1. α-cristobalite SiO2(101) with 4.9 single silanols per nm², reaction O-H* + Pd(acac)2 → O-Pd(acac)* + Hacac (first ligand exchange), 1.63 nm² cell: r2SCAN+rVV10 q<sub>Hirshfeld</sub>(reacting Pd) at the TS 0.55 e, vacuum-referenced highest occupied level of the reacted slab once any volatile product has desorbed -5.65 eV, post-reaction slab LUMO (vs. vacuum, any volatile product removed) -4.05 eV, Δμ<sub>z</sub> per cell (z outward, surface after the step minus surface before, any gaseous product removed) 0.76 e Å